Computed values

We ran HSE06+D3(BJ) on C7H4Br2Se [P21/m] (remark: doubtful) and found that its hole effective mass (harmonic mean over directions) is 3.203 m_0.